rev-vdW-DF2 gives the surface step Si₂H₆* + F* → SiH₃SiH₂* + HF* on the Si-terminated (112) surface of tetragonal MoSi₂ with 14.5 pre-adsorbed F per nm² (1.24 nm² cell) (remark: the layer has a lower arrangement that the search missed; the barrier may be too high, as the path starts above the reactants' lowest state; the surface itself rearranges; the layer rearranges into a higher form than its reference, and a lower one may exist; may include a further rebuilding of the surface) a breaking Si-H bond distance at the TS of 1.87 Å, a H–F distance in the transition state, forming bond of 1.25 Å, a magnitude of the imaginary frequency at the transition state in the rigid-slab approximation of 1079 cm-1, a q_ads(TS), net Bader charge of -0.17 e and a ZPE correction to E_a,fwd of -0.09 eV.
rev-vdW-DF2 gives loss of one H atom from adsorbed SiHBr₂ to the surface, forming SiBr₂* and H*, on Si-terminated Mo₅Si₃(110) a breaking Si-H bond distance at the TS of 2.78 Å, a magnitude of the imaginary frequency at the transition state in the rigid-slab approximation of 630 cm-1, a q_ads(TS), net Bader charge of -0.82 e and a ZPE correction to E_a,fwd of -0.06 eV.
rev-vdW-DF2 predicts that the elementary step SiH₃N(CH₃)₂* → SiH₂N(CH₃)₂* + H* on the Si termination of Mo₃Si(110) at 5.9 nm⁻² I precoverage (1.35 nm² cell) (remark: the layer rearranges into a higher form than its reference, and a lower one may exist; getting through the layer probably has a higher barrier) has a breaking Si-H bond distance at the TS of 3.06 Å, a magnitude of the imaginary frequency at the transition state in the rigid-slab approximation of 314 cm-1, a q_ads(TS), net Bader charge of -0.93 e and a ZPE correction to E_a,fwd of 0.01 eV.